Calculated properties

| crystal | space group | system | functional | result |
|---|---|---|---|---|
| TiNbAl4 | P2 | - | DFT-PBE | average DOS within approximately ±0.4 eV of the Fermi level 0.838 states/eV per atom |
| FeCd13 | C2/m | - | DFT-r2SCAN | average DOS within approximately ±0.4 eV of the Fermi level 0.322 states/eV per atom; near-E_F spin polarization -13.97 %; highest spin magnetic moment among all atomic sites 2.637 Bohr magnetons |
| Cu6SbAsS8 | Pm, #6 | under biaxial strain of +2.4% in the (100) plane | DFT (LDA) | average DOS within approximately ±0.4 eV of the Fermi level 0.368 states/eV per atom |
| WReS2Se2 | Pm, #6 | - | DFT (LDA) | average DOS within approximately ±0.4 eV of the Fermi level 0.395 states/eV per atom |
| NbWTi2O8 | Pm, #6 | under biaxial strain of -0.5% in the (001) plane | DFT-r2SCAN | average DOS within approximately ±0.4 eV of the Fermi level 0.402 states/eV per atom; elastic strain energy 0.459 meV atom⁻¹; average in-plane normal stress (+ tensile, − compressive) -1.459 GPa |
| HFeSe2 | P-1 | - | PW91 | average DOS within approximately ±0.4 eV of the Fermi level 0.696 states/eV per atom; highest spin magnetic moment among all atomic sites 0.627 Bohr magnetons |
| Zr6AlSiC4 | P-6m2, #187 | - | DFT-PBE | average DOS within approximately ±0.4 eV of the Fermi level 0.296 states/eV per atom |
| TiCo6Ge6 | P6/mmm, #191 | under biaxial strain of -1.5% in the (0001) plane | DFT (LDA) | average DOS within approximately ±0.4 eV of the Fermi level 0.790 states/eV per atom |